Calculated properties

We ran MACE-MPA-0 (machine-learned potential) on Fe₂Co₃Ge (P3̄m1, #164) and found that its B0 is 210 GPa.
When ScTaZn4 (P63mc) is calculated with PET-OMAD-S (machine-learned potential), the B0 is 118 GPa.
When CdAuF₅ (P1̄, #2) is calculated with r²SCAN, the B0 is 29 GPa.
We ran PET-OMat-S (machine-learned potential) on BeCN2 (I-42d) and found that its B0 is 109 GPa.
When CsRbK₄I₆ (C2/m, #12) is calculated with PET-OMat-S (machine-learned potential), the B0 is 10 GPa.
When Ti₆Co₅Ni (Immm, #71) is calculated with EAM (force field), the B0 is 129 GPa.
When C₈H₆Se₂ (P2₁/c, #14) is calculated with HSE06+D3(BJ), the B0 is 11 GPa.
When RuCoPt2Al6 (P3m1) is calculated with r²SCAN, the B0 is 162 GPa.
When Co₄Ag₃Al (Cm, #8) is calculated with MACE-MPA-0 (machine-learned potential), the B0 is 114 GPa.
When Cr₃Ni (Pm3̄n, #223) is calculated with MEAM (force field), the B0 is 197 GPa.
We ran rVV10 on V₅CuFe₄ (P4/mmm, #123) and found that its B0 is 206 GPa.
We ran PET-OMat-S (machine-learned potential) on CuCo3Au3In3 (P3m1) and found that its B0 is 99 GPa.
When B2 IrAl is calculated with PET-OMat-S (machine-learned potential), the B0 is 229 GPa.
We ran HSE06 on Nb2NiAl3 (R-3m) and found that its B0 is 171 GPa.
We ran r²SCAN on NbMo₅ (Cmmm, #65) and found that its B0 is 255 GPa.
When Rb₃Cl₂Br (P3̄m1, #164) is calculated with PBEsol, the B0 is 16 GPa.